According to PET-OMat-S (machine-learned potential), CdInSbTe [R3m] has an atomic volume of 36.6 Å³/atom.
According to DFT (r2SCAN), trigonal O6 Pt1 S1 Sr1 [P312] has an ε(0) of 9.6.
At the DFT (r2SCAN) level, cubic Ag1 Ni4 Sn1 [F-43m] shows a formation energy of 0.11 eV atom⁻¹.
At the DFT (r2SCAN) level, NaCl-type GaTe (sheared by +4.5% between the [001] and [110] axes) shows a minimum optical phonon frequency ω_min at the Γ point (imaginary modes negative) of 60.74 cm^-1.
According to optB86b-vdW, tetragonal H6 Mg2 Sr1 [P4/mmm] has a directionally averaged hole effective mass (harmonic mean) of 0.617 m0, an isotropic shear modulus μ (Hill approximation) of 24.37 GPa, a Hill-averaged Young's modulus of 61.61 GPa, a second-order elastic constant C11 of 84.16 GPa and a second-order elastic constant C12 of 9.76 GPa.
According to SevenNet-0 (machine-learned potential), tetragonal Al2 W1 Zn1 [I-4m2] has a minimum optical phonon frequency ω_min at the Γ point (imaginary modes negative) of 95.49 cm^-1.
At the PET-MAD-S 1.6 (machine-learned potential) level, tetragonal Ag1 Al1 Mg2 S4 [I-42m] shows an isotropic shear modulus μ (Hill approximation) of 20.73 GPa, a Hill-averaged Young's modulus of 56.03 GPa, a second-order elastic constant C11 of 80.78 GPa, a second-order elastic constant C12 of 55.08 GPa, a second-order elastic constant C13 of 54.63 GPa and a second-order elastic constant C33 of 75.34 GPa.
At the r2SCAN+D3(BJ) level, chalcopyrite CuBSe2 (+1.5% (001) biaxial strain) shows an E_strained − E_unstrained of 3.193 meV/atom and a mean in-plane normal stress in the tension-positive convention of 1.999 GPa.
According to DFT-PBEsol, tetragonal Ag1 Pd2 Sn1 [P4/mmm] has a bulk modulus B of 152 GPa.
According to DFT-PBEsol, K2Li2Cd2Se3S [C2] has an atomic volume of 24.5 Å³/atom.
At the WC level, monoclinic O6 Pb1 Sn2 [Cm] shows an electron band mass of 0.22 m0.
According to DFT-PBEsol, trigonal Hg2 Se3 Zn1 [P3m1] (under an applied pressure of 4 GPa) has an atomic volume of 24.9 Å³/atom.
At the HSEsol level, CrB-type TaB shows a density of electronic states g(E) within roughly 0.2 eV on either side of the Fermi level of 0.185 states/eV per atom and an average Fermi velocity of 7.468 10⁵ m/s.
At the r2SCAN+rVV10 level, triclinic F4 Mo1 N2 [P-1] (under an applied pressure of 1 GPa) shows a net magnetic moment μ of 0.29 Bohr magnetons per atom.
At the MACE-MPA-0 (machine-learned potential) level, tetragonal Cu6 Mo1 Zn1 [P4/mmm] shows an atomic volume of 12.9 Å³/atom.
At the SG4 level, monoclinic Al1 La2 Zn3 [Cm] shows a formation energy of -0.38 eV atom⁻¹.
At the revTPSS level, monoclinic Al2 Ga1 P2 Sb1 [Cm] (remark: doubtful) shows a directionally averaged hole effective mass (harmonic mean) of 0.390 m0.
According to DFT-PBEsol, orthorhombic Cl1 H2 Tl3 [Immm] (under an applied pressure of 1.5 GPa) (remark: doubtful) has a cell length a of 3.428 angstrom, a lattice constant c of 12.02 angstrom and an avg. NN distance rNN of 2.462 angstrom.
At the DFT-PBEsol level, hexagonal H1 Rb1 [P6_3/mmc] shows a minimum optical phonon frequency ω_min at the Γ point (imaginary modes negative) of 55.03 cm^-1, an average high-frequency dielectric constant of 2.983, an isotropically averaged refractive index n(λ → ∞) of 1.727 and an extraordinary minus ordinary refractive index of 0.030.
At the PBEsol+U level, tetragonal Cd2 Pb1 Se4 Zn1 [I-42m] shows a directionally averaged hole effective mass (harmonic mean) of 0.547 m0.
According to HSE06+BSE, triclinic La1 O4 Y1 [P1] (remark: doubtful) has an Eb (lowest direct exciton) of 1.532 eV, a photon energy of the first optically allowed exciton resonance of 3.589 eV and a refractive index at 589 nm including excitonic effects of 2.002.
According to hybrid DFT (HSE06), hexagonal Nb5 Zn1 [P-62m] has an atomic volume of 17.7 Å³/atom.
At the PET-MAD-S 1.6 (machine-learned potential) level, Ca2Cu4SeS3 [Cm] shows an isotropic shear modulus μ (Hill approximation) of 32.45 GPa, a Hill-averaged Young's modulus of 85.04 GPa, a frequency of the highest optical mode at Γ in the computed cell of 301.1 cm^-1, an energy relative to the composition-weighted average of CaCu2S2 and CaCu2Se2 in their P-3m1 forms of 5.840 meV/atom, a Voigt-Reuss-Hill Poisson ratio ν_VRH of 0.310 and a polycrystalline P-wave velocity of 4.977 km/s.
At the DFT (r2SCAN) level, Mg2CdZnSe4 [P3m1] shows an electron band mass of 0.16 m0.
According to hybrid DFT (HSE06), rhombohedral Ga5 N2 Sb3 [R3m] has a formation energy of 0.19 eV atom⁻¹.
According to AM05, tetragonal Br1 Cl1 I2 La4 O4 [I4mm] (remark: doubtful: it relaxed to a cell whose proportions differ from the given one's by over 8%) has an electron band mass of 0.98 m0.
At the PET-OMAD-S (machine-learned potential) level, HfNb4 [R-3m] (on the lattice of TiNb4) shows a minimum optical phonon frequency ω_min at the Γ point (imaginary modes negative) of 108.4 cm^-1.
At the rev-vdW-DF2 level, SnHg2Cd2S5 [Imm2] (remark: doubtful: the gap is so narrow that the bands may be inverted) shows a directionally averaged hole effective mass (harmonic mean) of 1.996 m0.
At the hybrid DFT (HSE06) level, Cd5ZnSe3STe2 [Cm] shows a theoretical band-gap energy of 1.30 eV.
According to HISS, cubic In3 N4 Sc1 [P-43m] has an atomic volume of 14.9 Å³/atom.
At the hybrid DFT (HSE06) level, monoclinic Ca2 Ga1 Sc3 Te8 [Pm] shows a theoretical band-gap energy of 1.51 eV.
At the PET-MAD-S 1.6 (machine-learned potential) level, orthorhombic Pb1 Ti2 [Cmcm] (remark: doubtful: it relaxed to a cell whose proportions differ from the given one's by over 8%) shows an atomic volume of 19.2 Å³/atom.